Task: estimate the r2SCAN+rVV10 result for ZrO2 in the monoclinic P21/c phase with cation-site fractions of 12.5% Y and 6.25% Si and a compensating O-site vacancy fraction of 3.12% (zero stress, one Zr26Y4Si2O62 special quasirandom structure (SQS)) (remark: the monoclinic phase is strongly distorted).
Answer: average transverse effective charge Z*_T of Y 3.91 e, average transverse effective charge Z*_T of Zr 5.18 e, average transverse effective charge Z*_T of Si 3.93 e and average transverse effective charge Z*_T of O -2.55 e

Task: estimate the r2SCAN+rVV10 result for Y/W co-substituted Pca2₁ HfO2 (Y on 6.25% of cation sites, W on 3.12% of cation sites) (zero stress, one Hf29Y2WO64 special quasirandom structure (SQS)).
Answer: average transverse effective charge Z*_T of Y 4.01 e, average transverse effective charge Z*_T of Hf 5.22 e, average transverse effective charge Z*_T of W 6.62 e and average transverse effective charge Z*_T of O -2.59 e